Computed values

[HISS] MgPb2S2Se (space group P-3m1), (10-10) surface, 14.0 Å film (remark: doubtful: it includes the strain energy of another functional's geometry): surface energy = 0.38 J/m2